Crystal  Case  Functional  Remark  Calculated mean energy of the majority-spin W d level in the gap (above the valence band edge) [eV]  Calculated bottom of the majority-spin W d level in the gap (above the valence band edge) [eV]  Calculated top of the majority-spin W d level in the gap (above the valence band edge) [eV]  Filling of the majority-spin W d level in the gap [%]  Share on W of the majority-spin W d level in the gap [%]
Zn2SnO4 (P4122) with 25% of the Sn sites occupied by W (3.1×10²¹ cm⁻³)  neutral dopants in a periodic supercell, undoped r2SCAN lattice parameters, without SOC  LAK on r2SCAN geometries  not checked against measurements; dopant states pin the Fermi level, so the carrier count is an estimate  2.50  2.31  2.65  99  73